Computed values

| compound | symmetry | system | functional | remark | theoretical Eg [eV] | measured |
|---|---|---|---|---|---|---|
| Y3CuSnS7 | P63 | +1% biaxial strain in the (0001) plane | LDA | - | 1.53 | - |
| VTi2Si2 | P4/mbm | uniaxially strained by +1% along [110], zero transverse strain | HISS | - | 0.00 | - |
| Sn2Pb3S3Se2 | R3m | external pressure of 1 GPa | revPBE0+SOC | - | 1.08 | - |
| NaAuHPS4 | P1 | - | r2SCAN+SOC | - | 2.83 | - |
| PdPtRu2 | P4/mmm | - | HSE06 | - | 0.00 | - |
| Nb2SrBa3O9 | P-3m1 | biaxial ε∥ = -4.5%, (10-10) plane | LDA | - | 2.82 | - |
| AlN | R3m | - | DSH | - | 6.22 | AlN (phase not stated): band gap = 6.2 eV (298 K, second group's measurement, ±0.1 eV, optical absorption) |
| Zn4Hg3CdTe8 | P3m1 | - | PBEsol | - | 0.00 | - |
| MoCs2F5 | P4/mmm | biaxial ε∥ = -1.5%, (001) plane | PBEsol+DMFT | not the ground state | 2.47 | - |
| Mn2C | I4/mcm | on the lattice of Mn2B | HSE06 | - | 0.00 | - |
| CaCu2GeTe4 | I-42m | - | PBEsol+D3 | - | 0.49 | - |
| Ba2Te2SeS | P1 | -1.2% biaxial strain in the (001) plane | GW (G₀W₀@r2SCAN) | - | 1.75 | - |
| Al4AuCu3 | P4/mmm | - | MS0 | - | 0.00 | - |
| Zn3SSe2 | I-4m2 | biaxial ε∥ = +2.4%, (001) plane | GW (G₀W₀@r2SCAN) | - | 2.64 | - |
| NaIBr2 | R-3m | - | HSE06 | - | 2.19 | - |
| Ag2InAlTe4 | I-4 | - | HSE06 | - | 1.48 | - |
| AlGaIn3P5 | R3m | - | vdW-DF-cx | - | 0.69 | - |
| Ga2CuAuTe2Se2 | C2 | - | WC | - | 0.00 | - |
| InPbSnI7 | Cm | - | HSEsol | - | 2.06 | - |
| PtSrSi2 | R-3m | - | HISS | - | 0.00 | - |
| Mg2SiO4 | I-42d | - | HSE06 | - | 6.33 | Mg2SiO4 (forsterite, Pnma): band gap = 8.8 eV (298 K, approximate value) |
| Zn2SnSiN4 | I-4 | -2% biaxial strain in the (001) plane | DD-RSH-CAM | - | 3.38 | - |
| La2MgN2 | I4/mmm | - | HSE06 | - | 0.00 | - |
| Ba4PoTe3 | Pm-3m | - | HSE06 | - | 2.25 | - |
| ScTaTi2P2 | I4mm | - | HSEsol | - | 0.00 | - |
| CuPdLa2 | P4/mmm | - | HSE06 | - | 0.00 | - |
| PtHfSr | P4/nmm | - | HSE06 | - | 0.00 | - |
| AlGa2In2As3P2 | Cm | - | HSE06 | - | 1.46 | - |
| Ga3InP3Sb | P3m1 | - | HISS | - | 0.56 | - |
| Mo3WSSe7 | P3m1 | external pressure of 1.5 GPa | GW (G₀W₀@r2SCAN) | - | 0.98 | - |
| Pt8Mn | I4/mmm | - | HSEsol | - | 0.00 | - |
| Cd2I3Cl3 | C2 | biaxial ε∥ = +3%, (001) plane | sX-LDA | - | 2.98 | - |